First-principles data

Within PBE0-D3(BJ)/SMD//B3LYP-D4 with no outer waters, the aqueous conversion of [Zr(SO3)(OH)2(H2O)4] (dodecahedral, singlet, ligand bound by 2 O) to [Zr(SO3)(OH)2(H2O)2] (octahedral, singlet, ligand bound by 2 O) (balanced by liquid water; ligand, in any protonation state: sulfite) (remark: not checked against measurements) is found to have a change in standard Gibbs free energy at 25 °C of -22.0 kJ mol⁻¹. Within hybrid DFT (HSE06), Zn-doped wurtzite AlN with 18.8% cation substitution and compensating N vacancies on 6.25% of N sites (stress-free, one quasi-random Al39Zn9N45 cell) (remark: not checked against measurements) is found to have an a of 3.156 Å and a unit-cell edge c of 5.032 Å. Within PBEsol on r²SCAN+rVV10 geometries, a wurtzite Al0.67Sc0.33N(0001) film sandwiched between two Pt(110) electrodes under short-circuit boundary conditions (8 cation planes thick, ordered alloy with zigzag chains of the rarer cation, fcc Pt strained to fit the film, abrupt single-domain model) (remark: the same calculation in r2SCAN+rVV10 missed its lab check; the electrode is strained by up to 6.5%; includes any change in the interface's bonding) is found to have a change in electron barrier height on polarisation reversal (pointing away from the electrode minus towards it) of 0.14 eV. Within DFT (r2SCAN), a Zn atom (bonded to 4 O; 2.53 Å from the defect) at an O vacancy (charge +2; the missing O was bonded to 1 In, 2 Ga and 1 Zn; nearest metals In at 2.4 Å, Ga at 2.5 Å, Zn at 2.5 Å, Ga at 2.7 Å and Ga at 3.3 Å) in low-density a-InGaZnO4 model with ρ = 5.53 g·cm⁻³ (remark: not checked against measurements; a learned potential made the glass; without the cell's charged background, about 0.2 eV higher per unit of positive charge; with the core hole its sign may differ) is found to have a Zn 1s BE shift (initial state only) vs. mean Zn BE of the defect-free film of 0.46 eV and an initial-state contribution to the Zn 1s binding energy shift, referenced to the same atom with no defect present of 0.24 eV. the gas-phase dissociation Al(vinyl)2 → Al(vinyl) + C2H3 was studied in CCSD(T)//ωB97X-D3(BJ) (remark: not checked against measurements), where its dissociation energy at 0 K equals 2.21 eV. gaseous TiCl2(NH3) (name: amminedichlorotitanium) was studied in r²SCAN-D4//ωB97X-D3(BJ) (remark: not checked against measurements), where its vertical IE equals 7.01 eV, its ionization energy (adiabatic) equals 6.65 eV and its VEA equals 0.39 eV. an isolated Ti⁰–Ru⁰ atom pair (lowest electronic state found, head-on collision, by centre-of-mass energy) was studied in scalar-relativistic MP2 (remark: not checked against measurements), where its closest-approach distance at 100 eV equals 0.990 Å, its closest-approach distance at 300 eV equals 0.795 Å, its closest-approach distance at 1000 eV equals 0.587 Å and its closest-approach distance at 3000 eV equals 0.4044 Å. the product complex of the gas-phase ligand exchange MoO2Br2 + Al(N(CH3)2)3 → MoO2(N(CH3)2)Br + Al(N(CH3)2)2Br (singlet) was studied in PW6B95-D3(BJ)//ωB97X-D3(BJ) (remark: not checked against measurements), where its enthalpy change from the free reactants at 298 K equals -227.0 kJ mol⁻¹.